Computed values

Task: estimate the DFT-PBEsol result for Y3CuPbS7 (P6_3, #173).
Answer: elastic Debye temperature 283.2 K

Q: What does DFT-PBEsol give for Ti2PdB2 (Cmmm)?
A: The elastic Debye temperature is 678.5 K.

Q: What does DFT-PBEsol give for W2NbSi6 (Fmmm, #69)?
A: The elastic Debye temperature is 615.8 K.

Q: What does PET-OMat-S (machine-learned potential) give for Y6Pt3Al2Ga (C2, #5)?
A: The elastic Debye temperature is 199.4 K.

Task: estimate the DFT-PBEsol result for Cd3PFI2 (Pm).
Answer: elastic Debye temperature 113.2 K

Task: estimate the DFT-PBEsol result for ScZr2AgCu2Al3 (Amm2).
Answer: elastic Debye temperature 417.5 K

Task: estimate the DFT-PBEsol result for BiAlO2S (P4mm, #99).
Answer: elastic Debye temperature 387.2 K

Task: estimate the N12 result for NbIrCo2 (P4/mmm, #123).
Answer: elastic Debye temperature 469.1 K

Q: What does DFT-r2SCAN give for Cu3Sn4 (C2/m, #12)?
A: The elastic Debye temperature is 230.2 K.

Task: estimate the DFT-HSE06 result for HfMoGa (I4mm).
Answer: elastic Debye temperature 338.2 K

Q: What does DFT-PBEsol give for V2In (I4/mmm)?
A: The elastic Debye temperature is 454.3 K.

Task: estimate the DFT-PBEsol result for LaGe2NbO8 (I-4, #82).
Answer: elastic Debye temperature 457.5 K

Q: What does DFT-r2SCAN give for In3Al2N5 (I-4m2, #119)?
A: The elastic Debye temperature is 504.9 K.

Task: estimate the PET-OMat-S (machine-learned potential) result for IrBiP (P21/c).
Answer: elastic Debye temperature 296.2 K

Task: estimate the DFT-PBEsol result for Mg2CdZnTe4 (P3m1, #156).
Answer: elastic Debye temperature 176.8 K

Task: estimate the PBE0 result for Mg2ZnCdSn2O8 (Imm2, #44).
Answer: elastic Debye temperature 476.8 K